{"formula": "Bi2GeO5", "sg": "Cmc21", "xc": "DFT (r2SCAN)", "vibrational contribution to the free energy at 50 K [meV/atom]": 58, "vibrational contribution to the free energy at 100 K [meV/atom]": 55, "vibrational contribution to the free energy at 200 K [meV/atom]": 41, "vibrational contribution to the free energy at 298 K [meV/atom]": 19, "vibrational contribution to the free energy at 600 K [meV/atom]": -85, "vibrational contribution to the free energy at 1000 K [meV/atom]": -280}
{"formula": "MnOSe", "sg": "Pnma, no. 62", "xc": "r2SCAN+rVV10", "vibrational contribution to the free energy at 50 K [meV/atom]": 52, "vibrational contribution to the free energy at 100 K [meV/atom]": 50, "vibrational contribution to the free energy at 200 K [meV/atom]": 38, "vibrational contribution to the free energy at 298 K [meV/atom]": 18, "vibrational contribution to the free energy at 600 K [meV/atom]": -84, "vibrational contribution to the free energy at 1000 K [meV/atom]": -275}
{"formula": "molybdenum tetrafluoride", "sg": "P1, no. 1", "xc": "r2SCAN+U+rVV10", "vibrational contribution to the free energy at 50 K [meV/atom]": 60, "vibrational contribution to the free energy at 100 K [meV/atom]": 58, "vibrational contribution to the free energy at 200 K [meV/atom]": 48, "vibrational contribution to the free energy at 298 K [meV/atom]": 30, "vibrational contribution to the free energy at 600 K [meV/atom]": -62, "vibrational contribution to the free energy at 1000 K [meV/atom]": -241}
{"formula": "rocksalt titanium carbide", "sg": "Fm-3m, no. 225", "xc": "DFT (r2SCAN)", "vibrational contribution to the free energy at 50 K [meV/atom]": 84, "vibrational contribution to the free energy at 100 K [meV/atom]": 83, "vibrational contribution to the free energy at 200 K [meV/atom]": 79, "vibrational contribution to the free energy at 298 K [meV/atom]": 70, "vibrational contribution to the free energy at 600 K [meV/atom]": 8, "vibrational contribution to the free energy at 1000 K [meV/atom]": -128}
{"formula": "Sr3ScP3", "sg": "Pnma", "xc": "r2SCAN+rVV10", "vibrational contribution to the free energy at 50 K [meV/atom]": 32, "vibrational contribution to the free energy at 100 K [meV/atom]": 28, "vibrational contribution to the free energy at 200 K [meV/atom]": 9, "vibrational contribution to the free energy at 298 K [meV/atom]": -20, "vibrational contribution to the free energy at 600 K [meV/atom]": -153, "vibrational contribution to the free energy at 1000 K [meV/atom]": -388}
{"formula": "SmZn12", "sg": "I4/mmm", "xc": "DFT (r2SCAN)", "vibrational contribution to the free energy at 50 K [meV/atom]": 24, "vibrational contribution to the free energy at 100 K [meV/atom]": 19, "vibrational contribution to the free energy at 200 K [meV/atom]": -4, "vibrational contribution to the free energy at 298 K [meV/atom]": -39, "vibrational contribution to the free energy at 600 K [meV/atom]": -189, "vibrational contribution to the free energy at 1000 K [meV/atom]": -447}
{"formula": "Mg2CoNb2O8", "sg": "C2/c, no. 15", "xc": "r2SCAN+U", "vibrational contribution to the free energy at 50 K [meV/atom]": 71, "vibrational contribution to the free energy at 100 K [meV/atom]": 70, "vibrational contribution to the free energy at 200 K [meV/atom]": 63, "vibrational contribution to the free energy at 298 K [meV/atom]": 48, "vibrational contribution to the free energy at 600 K [meV/atom]": -30, "vibrational contribution to the free energy at 1000 K [meV/atom]": -190}
{"formula": "GeVO4", "sg": "I41md, no. 109", "xc": "r2SCAN+U", "vibrational contribution to the free energy at 50 K [meV/atom]": 80, "vibrational contribution to the free energy at 100 K [meV/atom]": 79, "vibrational contribution to the free energy at 200 K [meV/atom]": 74, "vibrational contribution to the free energy at 298 K [meV/atom]": 62, "vibrational contribution to the free energy at 600 K [meV/atom]": -6, "vibrational contribution to the free energy at 1000 K [meV/atom]": -150}